Calculated properties

Crystal	Case	Method	Remark	lg(k_des/s⁻¹) at T = 200 °C	lg(k_des/s⁻¹) at T = 300 °C	lg(k_des/s⁻¹) at T = 400 °C
MoO2(acac)2 adsorbed on Mo(321)	acac: acetylacetonate	detailed balance with unit sticking on rev-vdW-DF2	this method missed its lab check on binding energies; some starts fell apart, so it may be short-lived	-50.9	-38.3	-29.4
SiH3I adspecies on the Si-terminated (011) surface of IrSi (cell axes b < a < c)	-	detailed balance with unit sticking on rev-vdW-DF2	this method missed its lab check on binding energies; some starts fell apart, so it may be short-lived	10.0	10.9	11.5
CH3NCH2 adsorbed on Si-terminated tetragonal MoSi2(112)	-	detailed balance with unit sticking on r2SCAN+rVV10//rev-vdW-DF2	the same calculation in rev-vdW-DF2 missed its lab check on binding energies	-0.8	2.5	4.7
Al(CH3)ClF* on Al/Rh-terminated RhAl(110)	-	detailed balance with unit sticking on rev-vdW-DF2	this method missed its lab check on binding energies; some starts fell apart, so it may be short-lived	-1.8	1.6	3.9
CH3C(CH3)O* on N/Ti-terminated TiN(100)	-	detailed balance with unit sticking on optB88-vdW//rev-vdW-DF2	the same calculation in rev-vdW-DF2 missed its lab check on binding energies	6.7	8.7	10.1
SiH2Cl2 on (010)-oriented ScSi with a mixed Sc/Si terminating layer (crystal axes chosen so that c < a < b)	-	detailed balance with unit sticking on optB88-vdW//rev-vdW-DF2	the same calculation in rev-vdW-DF2 missed its lab check on binding energies; some starts fell apart, so it may be short-lived	-9.8	-5.4	-2.3
H2O adsorbed on the (110) facet of Mo5Si3 with Si as the terminating layer	-	detailed balance with unit sticking on r2SCAN+rVV10//rev-vdW-DF2	the same calculation in rev-vdW-DF2 missed its lab check on binding energies	10.1	10.9	11.5
SiH2Cl2 bound to the Si-terminated (210) face of TiSi (unit cell with b < c < a)	-	detailed balance with unit sticking on r2SCAN+rVV10//rev-vdW-DF2	the same calculation in rev-vdW-DF2 missed its lab check on binding energies	1.7	4.3	6.1
Ti(N(CH3)2)4 adsorbed on Si-terminated C49-TiSi2(021) (axes a < c < b)	-	detailed balance with unit sticking on optB88-vdW//rev-vdW-DF2	the same calculation in rev-vdW-DF2 missed its lab check on binding energies	5.8	8.8	11.0
Al(N(CH3)2)2Cp adsorbed on Al-terminated Al3Ti(110)	-	detailed balance with unit sticking on optB88-vdW//rev-vdW-DF2	the same calculation in rev-vdW-DF2 missed its lab check on binding energies	-7.2	-2.3	1.1
SiH3CH2CHCH2 adsorbed on RhSi(011) (MnP type, b < a < c setting) with Si termination	-	detailed balance with unit sticking on r2SCAN+rVV10//rev-vdW-DF2	the same calculation in rev-vdW-DF2 missed its lab check on binding energies	6.4	8.5	10.0
H2O* on Al/Ir-terminated IrAl(110)	-	detailed balance with unit sticking on RPBE//rev-vdW-DF2	the same calculation in rev-vdW-DF2 missed its lab check on binding energies	13.4	13.6	13.8
H2* on Ir(111)	-	detailed balance with unit sticking on r2SCAN+rVV10//rev-vdW-DF2	the same calculation in rev-vdW-DF2 missed its lab check on binding energies	11.0	10.9	10.9
Al(CH3)2Cl* on Al/Sc-terminated Al3Sc(111)	-	detailed balance with unit sticking on RPBE//rev-vdW-DF2	the same calculation in rev-vdW-DF2 missed its lab check on binding energies; some starts fell apart, so it may be short-lived	11.8	12.7	13.3
NO* on Pt(111)	-	detailed balance with unit sticking on rev-vdW-DF2	this method missed its lab check on binding energies	-4.6	-0.9	1.7
SiCl3OC(CH3)(CHC(CH3)(O))* on Si-terminated NiSi2(111)	-	detailed balance with unit sticking on optB88-vdW//rev-vdW-DF2	the same calculation in rev-vdW-DF2 missed its lab check on binding energies; a lower, chelated state may have been missed	0.4	3.6	5.9